DFT results

r²SCAN run on amorphous mixed oxide of indium, gallium and zinc in the atomic proportions 1:3:2, O atom (bonded to 2 Ga and 1 Zn; 3.87 Å from the defect) at an O vacancy (charge +2; the missing O was bonded to 3 Ga; nearest metals Ga at 1.9 Å, Ga at 2.1 Å, Ga at 2.4 Å, Ga at 3.3 Å and Ga at 3.3 Å) (remark: such values missed their lab check; a learned potential made the glass; includes a lasting rearrangement of the glass) finished: quadrupole coupling C_Q of ¹⁷O = 5.53 MHz, field-gradient asymmetry η = 0.42
LAK on r2SCAN geometries run on a-In-Zn-O (cation ratio In:Zn = 5:1), O atom (bonded to 3 In at 2.07 to 2.22 Å), defect-free, quenched sample 4 (remark: such values missed their lab check; a learned potential made the glass) finished: quadrupole coupling C_Q of ¹⁷O = 5.17 MHz
LAK on r2SCAN geometries run on amorphous mixed oxide of indium, gallium and zinc in the atomic proportions 1:1:4, O atom (bonded to 4 Zn; 3.63 Å from the defect) at an O vacancy (charge +2; the missing O was bonded to 1 Ga and 3 Zn; nearest metals Ga at 1.8 Å, Zn at 2.0 Å, Zn at 2.3 Å, Zn at 2.5 Å and Ga at 2.9 Å) (remark: such values missed their lab check; a learned potential made the glass) finished: quadrupole coupling C_Q of ¹⁷O = 2.14 MHz
LAK on r2SCAN geometries run on amorphous In-Ga-Zn oxide (In:Ga:Zn = 3:2:1), O atom (bonded to 3 In and 1 Zn; 2.95 Å from the defect) at an O vacancy holding one H (charge -1; as H on metal; the missing O was bonded to 2 In, 1 Ga and 1 Zn; nearest metals Ga at 1.6 Å, In at 2.1 Å, In at 2.2 Å, Zn at 2.9 Å and Zn at 3.0 Å) (remark: such values missed their lab check; a learned potential made the glass; it may ionize in a larger cell; metals trap two of the electrons, and in HSE06 such forms are almost never as stable as charge +1) finished: quadrupole coupling C_Q of ¹⁷O = 2.44 MHz
r²SCAN run on amorphous mixed oxide of indium, gallium and zinc in the atomic proportions 2:1:3, O atom (bonded to 2 Ga and 1 Zn; 2.98 Å from the defect) at interstitial H (charge +1; as a hydroxyl; nearest metals In at 2.7 Å, In at 2.8 Å, Zn at 2.8 Å, Zn at 2.8 Å and Ga at 3.1 Å) (remark: such values missed their lab check; a learned potential made the glass; includes a lasting rearrangement of the glass) finished: quadrupole coupling C_Q of ¹⁷O = 4.79 MHz, field-gradient asymmetry η = 0.21
HSE06 on r2SCAN geometries run on amorphous mixed oxide of indium, gallium and zinc in the atomic proportions 5:1:3, O atom (bonded to 3 In and 1 Zn; 2.96 Å from the defect) (the higher in coupling of 2 such) at an O vacancy with one H 3.8 Å away (charge -1; as H on metal; the missing O was bonded to 1 Ga and 2 Zn; the metals nearest to the vacant site are In at 1.6 Å, In at 1.8 Å, Zn at 1.9 Å, Zn at 3.5 Å and In at 3.6 Å) (remark: such values missed their lab check; a learned potential made the glass; it may ionize in a larger cell; metals trap two of the electrons, and in HSE06 such forms are almost never as stable as charge +1) finished: quadrupole coupling C_Q of ¹⁷O = 2.94 MHz
LAK on r2SCAN geometries run on a-In-Zn-O (cation ratio In:Zn = 2:1), O atom (bonded to 4 Zn; 2.40 Å from the defect) at interstitial H (charge +1; as a hydroxyl; nearest metals Zn at 2.4 Å, In at 2.5 Å, Zn at 2.5 Å, In at 2.9 Å and Zn at 3.1 Å) (remark: such values missed their lab check; a learned potential made the glass) finished: quadrupole coupling C_Q of ¹⁷O = 2.47 MHz
LAK on r2SCAN geometries run on a-Ga-Zn-O (cation ratio Ga:Zn = 5:1), O atom (bonded to 3 Ga; 2.57 Å from the defect) at two interstitial H from a split H2 (charge 0; as one H on metal and a hydroxyl; the metals nearest to either H are Ga at 1.6 Å, Ga at 2.4 Å, Ga at 2.5 Å, Zn at 2.8 Å and Ga at 3.0 Å) (remark: such values missed their lab check; a learned potential made the glass) finished: quadrupole coupling C_Q of ¹⁷O = 3.90 MHz
HSE06 on r2SCAN geometries run on amorphous mixed oxide of indium, gallium and zinc in the atomic proportions 2:1:2, O atom (bonded to 2 In and 2 Zn; to 2 In, 1 Ga and 1 Zn without the defect; 3.93 Å from the defect) at an O vacancy with one H 2.1 Å away (charge -1; as H on metal; the missing O was bonded to 3 In and 1 Zn; the metals nearest to the vacant site are Zn at 1.7 Å, In at 1.7 Å, In at 2.1 Å, In at 2.6 Å and Zn at 3.6 Å) (remark: such values missed their lab check; a learned potential made the glass; it may ionize in a larger cell; metals trap two of the electrons, and in HSE06 such forms are almost never as stable as charge +1) finished: quadrupole coupling C_Q of ¹⁷O = 3.12 MHz
r²SCAN run on a-In-Ga-O (cation ratio In:Ga = 1:1), O atom (bonded to 3 In and 1 Ga; 3.21 Å from the defect) at an O vacancy holding one H (charge +1; as H on metal; the missing O was bonded to 3 Ga; nearest metals Ga at 1.7 Å, Ga at 2.0 Å, Ga at 2.3 Å, Ga at 3.3 Å and In at 3.5 Å) (remark: such values missed their lab check; a learned potential made the glass) finished: quadrupole coupling C_Q of ¹⁷O = -2.05 MHz, field-gradient asymmetry η = 0.79
r²SCAN run on amorphous Ga-Zn oxide (Ga:Zn = 1:5), O atom (bonded to 1 Ga and 2 Zn; to 1 Ga and 3 Zn without the defect; 3.67 Å from the defect) at interstitial H (charge +1; as a hydroxyl; nearest metals Zn at 2.4 Å, Zn at 2.4 Å, Zn at 2.5 Å, Zn at 2.6 Å and Zn at 2.8 Å) (remark: such values missed their lab check; a learned potential made the glass; includes a lasting rearrangement of the glass; the sign means little, as η is near 1) finished: quadrupole coupling C_Q of ¹⁷O = -4.02 MHz, field-gradient asymmetry η = 0.97
LAK on r2SCAN geometries run on amorphous mixed oxide of indium, gallium and zinc in the atomic proportions 1:2:1, O atom (bonded to 2 Ga and 1 Zn at 1.82 to 1.97 Å), defect-free, quenched sample 5 (remark: such values missed their lab check; a learned potential made the glass; the sign means little, as η is near 1) finished: quadrupole coupling C_Q of ¹⁷O = -5.08 MHz
r²SCAN run on a-In-Zn-O (cation ratio In:Zn = 1:1), O atom (bonded to 3 In and 1 Zn; 3.81 Å from the defect) at an O vacancy (charge +2; the missing O was bonded to 2 In and 2 Zn; nearest metals Zn at 2.1 Å, Zn at 2.2 Å, In at 2.3 Å, In at 2.8 Å and In at 3.3 Å) (remark: such values missed their lab check; a learned potential made the glass) finished: quadrupole coupling C_Q of ¹⁷O = -1.59 MHz, field-gradient asymmetry η = 0.43
HSE06 on r2SCAN geometries run on a-Ga-Zn-O (cation ratio Ga:Zn = 1:1), O atom (bonded to 1 Ga and 2 Zn; to 1 Ga and 3 Zn without the defect; 2.82 Å from the defect) at an O vacancy (charge +2; the missing O was bonded to 1 Ga and 3 Zn; nearest metals Ga at 2.1 Å, Zn at 2.7 Å, Zn at 2.8 Å, Zn at 2.9 Å and Ga at 3.2 Å) (remark: such values missed their lab check; a learned potential made the glass; includes a lasting rearrangement of the glass) finished: quadrupole coupling C_Q of ¹⁷O = -4.70 MHz
HSE06 on r2SCAN geometries run on a-In-Zn-O (cation ratio In:Zn = 1:5), O atom (bonded to 4 Zn; 3.07 Å from the defect) at interstitial H (charge -1; as a hydroxyl; nearest metals Zn at 2.4 Å, Zn at 2.5 Å, Zn at 2.7 Å, Zn at 2.8 Å and In at 2.8 Å) (remark: such values missed their lab check; a learned potential made the glass; it may ionize in a larger cell; metals trap two of the electrons, and in HSE06 such forms are almost never as stable as charge +1; includes a lasting rearrangement of the glass) finished: quadrupole coupling C_Q of ¹⁷O = -2.67 MHz
r²SCAN run on amorphous mixed oxide of indium, gallium and zinc in the atomic proportions 1:4:1, O atom (bonded to 1 In and 3 Ga; 2.94 Å from the defect) at an O vacancy (charge 0; the missing O was bonded to 3 Ga and 1 Zn; nearest metals Ga at 1.4 Å, Ga at 1.8 Å, Ga at 2.4 Å, Zn at 2.5 Å and Ga at 3.7 Å) (remark: such values missed their lab check; a learned potential made the glass) finished: quadrupole coupling C_Q of ¹⁷O = 2.78 MHz, field-gradient asymmetry η = 0.75